Simulation summary

transition-state theory on rev-vdW-DF2//r2SCAN+rVV10 gives ethanol adsorbed on methylated amorphous SiO2 (a model of SiOCH), with 2.8 Si-CH3 and 1.4 OH per nm² (1.45 nm² cell, gas at 10 Pa) (remark: not checked against measurements; one patch of a glass that a learned potential made; the slab may have a lower form) a log10 of the equilibrium fractional coverage of the molecular (non-dissociated) precursor state at 250 °C, ignoring its reactions of -6.1.

transition-state theory on rev-vdW-DF2//r2SCAN+rVV10 gives bis(2,4-dimethylpentadienyl)ruthenium adsorbed on a full inhibitor layer of acetylacetone (enol) (bound by Hacac → C5H7O2* + ½ H2; 2.5 per nm²), less one molecule per cell, on Ru (0001), bare (1.57 nm² supercell, gas pressure 10 Pa) (remark: not checked against measurements; with estimated vibrations) a log10 of the equilibrium fractional coverage of the molecular (non-dissociated) precursor state at 250 °C, ignoring its reactions of -7.3.

transition-state theory on HSE06-D3(BJ)//r2SCAN+rVV10 gives (1,3-cyclohexadiene)(p-cymene)ruthenium adsorbed on a-Si3N4 with 4.3 NH2/nm² and 4.3 NH/nm² (1.16 nm² supercell, gas pressure 10 Pa) (remark: not checked against measurements; one patch of a glass that a learned potential made; the slab has a lower form) a log10 of the equilibrium fractional coverage of the molecular (non-dissociated) precursor state at 250 °C, ignoring its reactions of -4.1.